Ti3VB4CO [R3m, rhombohedral] was studied in r2SCAN, where its formation energy equals -1.32 eV/atom. Within r2SCAN+rVV10, ordered NiTe0.5S1.5 [P21, monoclinic] is found to have a volume of 17.1 Å³/atom.